HfTaW2Mo4 (P4/mmm) / LDA (remark: doubtful: it includes the strain energy of another functional's geometry) / heat of formation -0.1 eV/atom
Heusler MgNi2In / LAK / heat of formation -0.1 eV/atom